Calculated properties

RbLiMoO4 (space group P63)
functional: DFT-HSE06
computed minimum vertical gap between the valence and conduction bands: 6.09 eV
computed band gap in the presence of spin-orbit coupling: 6.05 eV

ZnInAlS4 (space group P3m1), no spin
functional: DFT-r2SCAN
E_f: -0.93 eV per atom

MnCo₃Ge₂ (space group P3̄m1), double counting: fixed, bands: r2scan, kelvin: 600
functional: r2SCAN+DMFT at 600 K with a fixed double counting, paramagnetic
charge gap of the paramagnetic DMFT solution: 0.0 eV
DMFT long-time local moment along one axis in the paramagnetic state, maximum over sites: 3.30 Bohr magnetons
largest DMFT instantaneous on-site magnetic moment (z component): 3.50 Bohr magnetons

IrCu₃ (space group R3̄m)
functional: the RPA on formation and cohesion (on r2SCAN's orbitals)
random-phase-approximation (RPA) formation energy: 0.05 eV per atom
RPA cohesive energy: 4.20 eV per atom